{"formula": "BaLaFe₂O₅", "sg": "P4/mmm", "xc": "r2SCAN meta-GGA", "ε_misfit on Fe(001) (best match with symmetry retained) [%]": 1.1, "minimum matching area on Fe(001) within 2% lattice mismatch [Å²]": 33, "ε_misfit for the best simple lattice match to Fe(001) without symmetry breaking [%]": 1.1, "misfit strain for the best simple lattice match to Fe(001) [%]": 1.1}
{"formula": "Ca₂Sm₂MgMn₄As₄O₄", "sg": "I4/mmm", "xc": "r2SCAN meta-GGA", "ε_misfit on Fe(001) (best match with symmetry retained) [%]": 0.9, "minimum matching area on Fe(001) within 2% lattice mismatch [Å²]": 16, "ε_misfit for the best simple lattice match to Fe(001) without symmetry breaking [%]": 0.9, "misfit strain for the best simple lattice match to Fe(001) [%]": 0.9}